Computed values

Formula, Space group, Functional, Remark, Result
Ni8Sb, #139, PBEsol, -, C13 174.5 GPa; C33 287.6 GPa; C44 109.0 GPa; maximum local spin moment 0.298 Bohr magnetons; VRH Poisson's ratio 0.332; polycrystalline longitudinal sound velocity 5.744 km s⁻¹
Pb5STe4, R-3m, PBEsol, -, C13 36.87 GPa; C33 66.73 GPa; C44 45.97 GPa; VRH Poisson's ratio 0.256; polycrystalline longitudinal sound velocity 3.190 km s⁻¹; transverse acoustic velocity vT in polycrystalline form 1.827 km s⁻¹
Ti4CrAlC2, P-6m2, PBEsol, -, C13 67.87 GPa; C33 259.6 GPa; C44 72.16 GPa; maximum local spin moment 2.223 Bohr magnetons; VRH Poisson's ratio 0.235; polycrystalline longitudinal sound velocity 7.614 km s⁻¹
Co5FeGa4, #123, r2SCAN, doubtful, C13 149.8 GPa; C33 279.9 GPa; C44 125.7 GPa; maximum local spin moment 3.054 Bohr magnetons; VRH Poisson's ratio 0.291; polycrystalline longitudinal sound velocity 5.870 km s⁻¹
OPoSr2, #129, PBEsol, -, C13 14.26 GPa; C33 83.64 GPa; C44 14.50 GPa; VRH Poisson's ratio 0.295; polycrystalline longitudinal sound velocity 3.453 km s⁻¹; transverse acoustic velocity vT in polycrystalline form 1.861 km s⁻¹
ordered Mg0.5Cd0.25Hg0.25Te, #156, PBEsol, -, C13 26.39 GPa; C33 62.54 GPa; C44 10.30 GPa; VRH Poisson's ratio 0.356; polycrystalline longitudinal sound velocity 3.208 km s⁻¹; transverse acoustic velocity vT in polycrystalline form 1.517 km s⁻¹
Br6Ga2Ra, #146, rVV10, -, C13 7.06 GPa; C33 20.80 GPa; C44 5.14 GPa; VRH Poisson's ratio 0.369
Pd2SnTi2, #166, PBEsol, -, C13 95.12 GPa; C33 242.3 GPa; C44 32.10 GPa; maximum local spin moment 0.566 Bohr magnetons; VRH Poisson's ratio 0.414; polycrystalline longitudinal sound velocity 4.613 km s⁻¹
ordered Sr0.8Ca0.2S, #139, PBEsol, -, C13 19.28 GPa; C33 125.4 GPa; C44 27.21 GPa; VRH Poisson's ratio 0.232; polycrystalline longitudinal sound velocity 5.363 km s⁻¹; transverse acoustic velocity vT in polycrystalline form 3.168 km s⁻¹
HfZrVS6, R3, rVV10, -, C13 14.27 GPa; C33 46.04 GPa; C44 10.16 GPa; maximum local spin moment 1.052 Bohr magnetons; VRH Poisson's ratio 0.252
Al2BaPt, #160, PBEsol, -, C13 29.81 GPa; C33 79.30 GPa; C44 15.02 GPa; VRH Poisson's ratio 0.302; polycrystalline longitudinal sound velocity 3.936 km s⁻¹; transverse acoustic velocity vT in polycrystalline form 2.097 km s⁻¹
Co4Fe3, #139, PBEsol, -, C13 179.3 GPa; C33 311.2 GPa; C44 151.9 GPa; maximum local spin moment 2.730 Bohr magnetons; VRH Poisson's ratio 0.288; polycrystalline longitudinal sound velocity 6.502 km s⁻¹
InSTi2, #160, PBEsol, -, C13 81.06 GPa; C33 186.3 GPa; C44 82.16 GPa; VRH Poisson's ratio 0.257; polycrystalline longitudinal sound velocity 5.806 km s⁻¹; transverse acoustic velocity vT in polycrystalline form 3.321 km s⁻¹
NTiV, #156, PBEsol, -, C13 109.9 GPa; C33 457.7 GPa; C44 95.96 GPa; VRH Poisson's ratio 0.266; polycrystalline longitudinal sound velocity 8.355 km s⁻¹; transverse acoustic velocity vT in polycrystalline form 4.718 km s⁻¹
ordered Mg0.5Cd0.25Hg0.25Se, #121, BEEF-vdW, -, C13 35.80 GPa; C33 50.83 GPa; C44 21.01 GPa; VRH Poisson's ratio 0.343
Br2HTl, #140, PBEsol, -, C13 13.64 GPa; C33 18.36 GPa; C44 6.65 GPa; VRH Poisson's ratio 0.326; polycrystalline longitudinal sound velocity 2.204 km s⁻¹; transverse acoustic velocity vT in polycrystalline form 1.121 km s⁻¹